First-principles data

MnIr4Al5 (P4/mmm)
functional: SevenNet-0 (machine-learned potential)
lowest optical phonon at the zone centre (negative if imaginary): 34.88 cm⁻¹

V2InO6 (C2/m), (001) biaxial strain, ε = +1.5%
functional: PET-OMat-S (machine-learned potential)
energy relative to the unstrained cell: 4.475 meV/atom
mean in-plane stress, positive in tension: 3.975 GPa

C12H16Cl2AuN4O2 (P-1)
functional: rVV10
volume: 10.0 Å³ per atom

Au8AgSn2 (C2/m), -0.5% uniaxial strain parallel to [100]
functional: vdW-DF-cx
density of states within about 0.4 eV of the Fermi level: 0.291 states/eV per atom

TaTi2O6 (P312)
functional: HLE17
density of states within about 0.2 eV of the Fermi level: 0.393 states/eV per atom
spin polarisation near the Fermi level: 99.85 %
largest spin moment on one atom: 0.662 μB

Cd6MnTe7 (R3m)
functional: MACE-MPA-0 (machine-learned potential)
shear modulus (Hill average): 12.23 GPa
Young's modulus (Hill average): 32.89 GPa
elastic constant C11: 56.10 GPa
elastic constant C12: 27.26 GPa
elastic constant C13: 22.82 GPa
elastic constant C33: 59.39 GPa

FeCuSn (Cmcm)
functional: hybrid DFT (HSE06)
theoretical band gap: 0.00 eV

Li3Sn (Fm-3m)
functional: OFR2
density of states within about 0.2 eV of the Fermi level: 0.331 states/eV per atom
mean Fermi velocity: 7.981 10⁵ m/s

Zr2GeSbTe2 (P-4m2)
functional: HSE06+D3(BJ)
density of states within about 0.2 eV of the Fermi level: 0.245 states/eV per atom

Cu3Al (P63/mmc)
functional: MS-PBEl
volume: 12.0 Å³ per atom

NbCo3Ni2 (P4/mmm)
functional: DFT (PBEsol)
formation energy: 0.08 eV per atom

ordered CdSe0.25Te0.75 (P3m1), at the lattice parameters of Cd4STe3
functional: TM
theoretical smallest direct gap: 0.673 eV